First-principles data

Task: estimate the PBEsol on rescaled r2SCAN geometries result for H trapped at a vacancy of Ti in titanium tantalum nitride (TiTaN$_2$) (space group I4$_1$/amd) (remark: not checked against measurements; the real crystal is probably full of vacancies, unlike this ideal one).
Answer: log10 of the vacancies per host atom needed to trap half of the H (100 °C) -19.0, log10 of the vacancies per host atom needed to trap half of the H (400 °C) -10.7 and log10 of the vacancies per host atom needed to trap half of the H (800 °C) -6.8